Calculations on Pd2ZrLuSb2 (space group P-3m1, no. 164) (on the lattice of LaZrPd2Sb2) with PBEsol yield a density of states within about 0.2 eV of the Fermi energy of 0.616 states/eV per atom. Calculations on MgGa2Se2Te2 (space group C2) with r2SCAN yield a mean electronic dielectric constant ε∞ of 6.756 and a long-wavelength refractive index n∞ averaged over polarisation directions of 2.599. Calculations on NbWRu6Si4 (space group I4/mmm) (at 4 GPa) with PET-OMat-S (machine-learned potential) (remark: without LO-TO splitting) yield a highest phonon wavenumber at q = 0 (without LO–TO splitting) of 409 cm^-1. With HSE12, we obtain for Al2GaIn2Sb5 (space group R3m, no. 160) (at 0.5 GPa) a theoretical direct gap Eg,dir of 0.860 eV. With GW (G₀W₀@HSE06), we obtain for ScAsO4 (space group I41/a) a theoretical bandgap energy of 6.94 eV. With LDA, we obtain for In3ZnPTeSe3 (space group P1, no. 1) an electron effective mass m* of 0.08 m0. With r2SCAN, we obtain for AlAu2Y2 (space group Cmmm, no. 65) a frequency of the lowest Γ-point optical mode (negative values denote imaginary frequencies) of 70.06 cm^-1. Calculations on Al2Ga2As3P (space group R3m, no. 160) with LDA yield a mean atomic volume of 21.6 A^3/atom.